gamma-GaSe in R3m, -1.5% biaxial strain in the (0001) plane
functional: PBE+D3(BJ)
cell length a: 3.717 Å
c: 23.98 Å
density ρ: 5.164 g/cm³
mean NN distance: 2.451 Å
minimum distance from Ga to its nearest neighbors: 2.441 Å
maximum distance from Ga to its first-shell neighbors: 2.461 Å
measured: unstrained GaSe (hexagonal): density = 5.03 g/cm³ (300 K); unstrained GaSe (γ, R3m): a = 3.755, c = 23.92 Å

lead mercury sulfide Pb2Hg3S5 in I-4m2, -2% (001) biaxial strain
functional: PBEsol
cell length a: 4.188 Å
c: 32.40 Å
density ρ: 6.878 g/cm³
mean NN distance: 2.626 Å
minimum distance from Hg to its nearest neighbors: 2.550 Å
maximum distance from Hg to its first-shell neighbors: 2.551 Å

TiZr2SSe5 in Cm, pressure: 1 GPa
functional: r2SCAN+D3(BJ)
cell length a: 13.55 Å
b-axis lattice constant: 3.673 Å
c: 8.693 Å
density ρ: 5.228 g/cm³
mean NN distance: 2.570 Å
minimum distance from Se to its nearest neighbors: 2.569 Å

rubidium copper aluminum oxide RbCuAl2O4 in P-6m2, pressure: 9 GPa
functional: PBEsol
cell length a: 2.868 Å
c: 12.31 Å
density ρ: 5.057 g/cm³
mean NN distance: 1.941 Å
mean distance between the rubidium site and the 2 closest atoms: 2.417 Å

barium strontium titanium oxide BaSrTi2O6 in P4/mmm
functional: PBEsol
cell length a: 5.576 Å
c: 3.937 Å
density ρ: 5.652 g/cm³
mean NN distance: 2.131 Å
minimum distance from O to its nearest neighbors: 1.969 Å
maximum distance from O to its first-shell neighbors: 1.972 Å

Mn3GaN in Pm-3m, spins ferromagnetic
functional: PBEsol
cell length a: 3.726 Å
density ρ: 7.979 g/cm³
mean NN distance: 2.017 Å
measured: Mn3GaN (perovskite, Pm-3m): a = 3.898 Å

scandium copper indium oxide ScCu2InO4 in C2/m, +1% (010) biaxial strain
functional: r2SCAN
cell length a: 11.77 Å
b-axis lattice constant: 3.238 Å
c: 5.735 Å
density ρ: 5.403 g/cm³
mean NN distance: 1.922 Å
minimum distance from In to its nearest neighbors: 2.180 Å

Sn4Ge7Si in P3m1, +0.8% biaxial strain in the (0001) plane
functional: LDA
cell length a: 4.166 Å
c: 20.61 Å
density ρ: 5.420 g/cm³
mean NN distance: 2.526 Å
minimum distance from Sn to its nearest neighbors: 2.580 Å
maximum distance from Sn to its first-shell neighbors: 2.713 Å

lithium copper tantalum oxide LiCuTa2O6 in R32
functional: PBEsol
cell length a: 5.180 Å
c: 13.91 Å
density ρ: 8.139 g/cm³
mean NN distance: 1.972 Å

lutetium tantalum oxide LuTaO4 in P-4m2, pressure: 2.5 GPa
functional: PBEsol
cell length a: 3.517 Å
c: 5.195 Å
density ρ: 10.85 g/cm³
mean NN distance: 2.066 Å
mean distance between the lutetium site and the 8 closest atoms: 2.257 Å
measured: LuTaO4 (phase not stated) at ambient pressure: density = 9.75 g/cm³

Al2In2N3As in Cm
functional: PBEsol
cell length a: 11.29 Å
b-axis lattice constant: 3.520 Å
c: 6.218 Å
density ρ: 5.440 g/cm³
mean NN distance: 2.027 Å
lattice angle β of the conventional cell: 98.14 deg

NbLiNCl in P-6m2, +2.4% (0001) biaxial strain
functional: PBE+D3(BJ)
cell length a: 3.131 Å
c: 12.46 Å
density ρ: 4.686 g/cm³
mean NN distance: 2.258 Å
minimum distance from Cl to its nearest neighbors: 2.575 Å
maximum distance from Cl to its first-shell neighbors: 2.575 Å

RuCo2Si6 in P-3m1, at 20 GPa
functional: PBE
cell length a: 3.682 Å
c: 9.483 Å
density ρ: 5.779 g/cm³
mean NN distance: 2.239 Å
minimum distance from Si to its nearest neighbors: 2.189 Å
maximum distance from Si to its first-shell neighbors: 2.613 Å

ReMoS3Te in P3m1, pressure: 1 GPa
functional: PBE+D3(BJ)
cell length a: 3.271 Å
c: 12.08 Å
density ρ: 7.507 g/cm³
mean NN distance: 2.448 Å
minimum distance from Mo to its nearest neighbors: 2.404 Å
maximum distance from Mo to its first-shell neighbors: 2.705 Å

yttrium scandium indium nitride YSc4In3N8 in Pm, -1% (001) biaxial strain
functional: PBEsol
cell length a: 5.574 Å
b-axis lattice constant: 3.224 Å
c: 10.78 Å
density ρ: 6.301 g/cm³
mean NN distance: 2.249 Å
minimum distance from In to its nearest neighbors: 2.271 Å

lead zirconium titanium oxide Pb2ZrTiO6 in Amm2
functional: PBEsol
cell length a: 4.021 Å
b-axis lattice constant: 8.008 Å
c: 8.367 Å
density ρ: 8.006 g/cm³
mean NN distance: 2.039 Å